First-principles data

We ran PBEsol on HSE06 geometries on Pb on Hf's site in monoclinic HfO2 [P21/c] (charge -1, spin 1/2, about C1 symmetry, nucleus: O with 3 Hf at 2.12 to 2.21 Å and 1 Pb at 2.40 Å, 2.4 Å from the atom with the most spin) (remark: this charge is never the stable one) and found that its isotropic ¹⁷O hyperfine coupling a is -24.4 MHz, its axial ¹⁷O hyperfine coupling b (A∥ = a + 2b) is -9.23 MHz, its quadrupole coupling eQVzz/h of ¹⁷O is -0.78 MHz and its net spin on the atom (in its Voronoi cell) is 0.066 electrons.